Computed values

Compound  Space group  System  Functional  Work function φ [eV]
CaP3  P-1  (100) surface, ending in half a plane of P over Ca  r2SCAN  3.64